Computed values

Calculations on a GaPtZr4(101) slab in I422, tetragonal with r²SCAN yield a surface energy γ of 1.75 J/m².
With r²SCAN, we obtain for the (001) surface of barium digermanide (BaGe2) in Pnma, orthorhombic a surface energy γ of 0.45 J/m².
Calculations on the (001) surface of ZnIn2TeS3 in P2/m with r²SCAN+rVV10 yield a surface energy γ of 0.14 J/m².
Calculations on a Cu4Si4Zr3(015) slab in Immm, orthorhombic with r²SCAN yield a surface energy γ of 1.77 J/m².
With r²SCAN, we obtain for a tetragonal pentavanadium trisilicide(213) slab a surface energy γ of 2.41 J/m².
With r²SCAN, we obtain for a C2Nb2V(10-1) slab in C2/c, monoclinic a surface energy γ of 2.11 J/m².
With r²SCAN, we obtain for the (101) surface of Ba2PbO4 in Pbam a surface energy γ of 0.46 J/m².
With r²SCAN+rVV10, we obtain for an Ag2GaInSe2Te2(011) slab in C2, monoclinic a surface energy γ of 0.44 J/m².
Calculations on a S32SnY16Zn7(111) slab in P-43m, cubic with r²SCAN yield a surface energy γ of 0.71 J/m².
Calculations on the (102) surface of SeF4 in P212121 with r²SCAN+rVV10 yield a surface energy γ of 0.19 J/m².
With r²SCAN, we obtain for an As3Ga5Te3(111) slab in Cm, monoclinic a surface energy γ of 0.59 J/m².
Calculations on a Mo4Na6O18U(010) slab in P-1, triclinic with r²SCAN yield a surface energy γ of 0.36 J/m².